[DFT-r2SCAN] BaCa2Pd2 [C2/m]: energy of formation = -0.51 eV per atom
[DFT-r2SCAN] Na3TiIr3S8 [R-3m]: energy of formation = -0.94 eV per atom
[DFT-r2SCAN] MgPd8In2 [C2/m]: energy of formation = -0.48 eV per atom
[DFT-r2SCAN] La6Ir2C [P21/c]: energy of formation = -0.51 eV per atom
[DFT-r2SCAN] Y2RhCu [Amm2]: energy of formation = -0.57 eV per atom
[r2SCAN+rVV10] C3H8N2S2 [P21/c]: energy of formation = -0.18 eV per atom
[r2SCAN+rVV10] BaSb2Se4 [Cc]: energy of formation = -0.86 eV per atom
[DFT-r2SCAN] La4Ni3Pb4 [R3]: energy of formation = -0.39 eV per atom
[DFT-r2SCAN] Sc3IrAl3Si2 [P-62m]: energy of formation = -0.93 eV per atom
[DFT-r2SCAN] FePd5S [P4/mmm]: energy of formation = -0.20 eV per atom
[DFT-r2SCAN] Rb2CuMgF6 [P4/mmm]: energy of formation = -2.94 eV per atom
[r2SCAN+rVV10] Cs2RbBAs2 [C2/c]: energy of formation = -0.53 eV per atom
[r2SCAN+rVV10] Ba2SrYS4 [P2/m]: energy of formation = -2.40 eV per atom
[r2SCAN+U] Fe6V12O35 [P1]: energy of formation = -2.21 eV per atom
[r2SCAN+rVV10] Pb2CuUSe5 [Cmc21]: energy of formation = -0.84 eV per atom
[DFT-r2SCAN] Sr2Ca2In2N [I41/amd]: energy of formation = -0.71 eV per atom